* Cr1 P8 Ta1 (C2, monoclinic), +2% biaxial strain in the (001) plane: GGA-PBEsol longest P bond length in the first coordination shell 2.505 Å, relative change in the (001) interplanar spacing -0.688 %
* GaB5P6 (Cm), -0.75% biaxial strain in the (001) plane: GGA-PBE longest P bond length in the first coordination shell 2.248 Å, relative change in the (001) interplanar spacing 0.132 %
* Al1 Ga3 P4 (Amm2, orthorhombic): GGA-PBEsol longest P bond length in the first coordination shell 2.361 Å
* Al1 Ga1 P2 (Pmc2_1, orthorhombic), +2.4% uniaxial strain along [001]: GGA-PBEsol longest P bond length in the first coordination shell 2.406 Å, average transverse strain -0.439 %
* TaNb2P3 (Fdd2): GGA-PBEsol longest P bond length in the first coordination shell 2.524 Å
* In3GaP4 (Pmmm), at 3 GPa: GGA-PBEsol longest P bond length in the first coordination shell 2.656 Å, volume strain ε_V -4.805 %
* InGaPAs (Pmm2), -0.5% biaxial strain in the (100) plane: GGA-PBE longest P bond length in the first coordination shell 2.564 Å, relative change in the (100) interplanar spacing 0.306 %
* Al1 Ga3 N2 P2 (Cm, monoclinic), -0.8% uniaxial strain along [010]: r²SCAN longest P bond length in the first coordination shell 2.345 Å, average transverse strain 0.192 %
* In5N2P3 (Imm2), -2.25% uniaxial strain along [100]: GGA-PBEsol longest P bond length in the first coordination shell 2.551 Å, average transverse strain 0.636 %
* sidorenkite (Na3MnCPO7), +2% uniaxial strain along [001]: GGA-PBEsol longest P bond length in the first coordination shell 1.561 Å, average transverse strain -0.708 %
* beta-ZnP2O6, -1% uniaxial strain along [010]: GGA-PBEsol longest P bond length in the first coordination shell 1.616 Å, average transverse strain 0.188 %
* Nb2AsP (Pc), -0.75% uniaxial strain along [001]: GGA-PBEsol longest P bond length in the first coordination shell 2.584 Å, average transverse strain 0.203 %
* Ga2 In2 P3 Sb1 (Amm2, orthorhombic), -2.4% uniaxial strain along [100]: GGA-PBE longest P bond length in the first coordination shell 2.594 Å, average transverse strain 0.578 %
* TaNbP2 (Imm2): GGA-PBE longest P bond length in the first coordination shell 2.546 Å
* As1 Ga4 P1 Sb2 (Pm, monoclinic), +2.4% uniaxial strain along [100]: GGA-PBE longest P bond length in the first coordination shell 2.479 Å, average transverse strain -0.681 %
* Mo3 P4 V1 (Pmm2, orthorhombic), +3% uniaxial strain along [001]: GGA-PBE longest P bond length in the first coordination shell 2.499 Å, average transverse strain -0.708 %
* Ga1 In1 P1 Sb1 (Pmm2, orthorhombic), -1% biaxial strain in the (001) plane: GGA-PBEsol longest P bond length in the first coordination shell 2.561 Å, relative change in the (001) interplanar spacing 0.975 %
* As1 Nb1 P1 Ta1 (Pmm2, orthorhombic), +0.8% uniaxial strain along [010]: GGA-PBEsol longest P bond length in the first coordination shell 2.552 Å, average transverse strain -0.288 %
* Al1 As1 Ga1 P1 (Pmm2, orthorhombic), -0.8% uniaxial strain along [010]: GGA-PBEsol longest P bond length in the first coordination shell 2.379 Å, average transverse strain 0.197 %
* Al1 B5 N4 P2 (Cm, monoclinic), at 2 GPa: rev-vdW-DF2 longest P bond length in the first coordination shell 1.876 Å, volume strain ε_V -7.019 %
* Al2 As3 In4 P3 (Pmm2, orthorhombic), -1% biaxial strain in the (001) plane: GGA-PBEsol longest P bond length in the first coordination shell 2.545 Å, relative change in the (001) interplanar spacing 1.102 %
* P2 W1 (Cmc2_1, orthorhombic): GGA-PBEsol longest P bond length in the first coordination shell 2.160 Å
* Cr1 Mn1 P2 S6 (C2, monoclinic), +1% biaxial strain in the (001) plane: rev-vdW-DF2 longest P bond length in the first coordination shell 2.198 Å, relative change in the (001) interplanar spacing -0.530 %
* I2 Mo1 P2 W1 (Pmc2_1, orthorhombic), -4.5% biaxial strain in the (010) plane: r2SCAN+D3(BJ) longest P bond length in the first coordination shell 2.812 Å, relative change in the (010) interplanar spacing 1.733 %
* In6 P5 Sb1 (Cm, monoclinic), -1% uniaxial strain along [100]: GGA-PBEsol longest P bond length in the first coordination shell 2.594 Å, average transverse strain 0.350 %
* Al1 In4 P5 (Cm, monoclinic), -2.25% uniaxial strain along [010]: GGA-PBEsol longest P bond length in the first coordination shell 2.553 Å, average transverse strain 0.628 %
* Sc3RuIr2P3 (Amm2), +2% biaxial strain in the (010) plane: GGA-PBEsol longest P bond length in the first coordination shell 2.747 Å, relative change in the (010) interplanar spacing -1.334 %
* lithiophilite (LiMnPO4), +1.2% biaxial strain in the (001) plane: GGA-PBE longest P bond length in the first coordination shell 1.574 Å, relative change in the (001) interplanar spacing -0.675 %
* As1 Ga6 P2 Sb3 (Pm, monoclinic), -0.8% biaxial strain in the (001) plane: GGA-PBEsol longest P bond length in the first coordination shell 2.442 Å, relative change in the (001) interplanar spacing 0.389 %
* sarcopside-type Ni3P2O8, at 3 GPa: GGA-PBEsol longest P bond length in the first coordination shell 1.606 Å, volume strain ε_V -2.533 %
* Al2 Ga4 P5 Sb1 (Cm, monoclinic), -1.6% biaxial strain in the (010) plane: GGA-PBEsol longest P bond length in the first coordination shell 2.395 Å, relative change in the (010) interplanar spacing 1.006 %
* As1 Nb2 P3 Ta2 (C2, monoclinic), +2% uniaxial strain along [100]: r²SCAN longest P bond length in the first coordination shell 2.609 Å, average transverse strain -0.441 %